DFT results

r2SCAN run on low-density non-crystalline InGaZnO4 (mass density 5.24 g/cm³), O atom (bonded to 2 In and 1 Ga; to 3 In and 1 Ga without the defect; 3.05 Å from the defect) at an O vacancy (charge 0; the missing O was bonded to 1 In, 2 Ga and 1 Zn; nearest metals Zn at 1.7 Å, Ga at 1.8 Å, Ga at 1.9 Å, In at 2.5 Å and Zn at 3.7 Å) (remark: not checked against measurements; a learned potential made the glass; with the core hole its sign may differ) finished: initial-state oxygen 1s core-electron binding energy minus its mean value in the film without defects = -0.12 eV, initial-state contribution to the O 1s binding energy shift, referenced to the same atom with no defect present = -0.22 eV